Simulation summary

| Crystal | Symmetry | Functional | Result |
|---|---|---|---|
| Ti$_2$Cr | I4/mmm | r²SCAN | reflectance at 450 nm 47 %; reflectance at 550 nm 54 %; reflectance at 633 nm 55 %; reflectance at 650 nm 54 % |
| BaCuScS$_3$ | Cmcm | r²SCAN | m$_e$* along a 0.41 m_0; electron effective mass along b 1.2 m_0; electron effective mass along c 1.2 m_0 |